- o-HfO2 (Pca2_1), nearest-neighbor Y_Hf–H_i pair, charge +1, spin 1/2, about C1 symmetry, nucleus: Hf with 7 O at 2.03 to 2.31 Å, 4.53 Å from the atom with the most spin: HSE06 hybrid DFT (remark: the electron may be partly the host's own; the isotropic part lacks core polarization) isotropic hyperfine coupling constant of ¹⁷⁷Hf 1.93 MHz, axial part (A∥ − A_iso)/2 of the ¹⁷⁷Hf hyperfine tensor 2.31 MHz
- HfZrO4 (Pc), nearest-neighbor C_O–W_Hf pair, polar orthorhombic phase, Hf and Zr in alternate (001) planes, charge -1, spin 1/2, on the O site with 1 Hf and 2 Zr at a mean 2.11 Å, about C1 symmetry, nucleus: Hf with 7 O at 2.03 to 2.28 Å, 3.75 Å from the atom with the most spin: DD-PBE0 on HSE06 geometries (remark: hardly checked against measurements for such a metal; the isotropic part lacks core polarization) isotropic hyperfine coupling constant of ¹⁷⁷Hf 2.50 MHz, axial part (A∥ − A_iso)/2 of the ¹⁷⁷Hf hyperfine tensor 0.37 MHz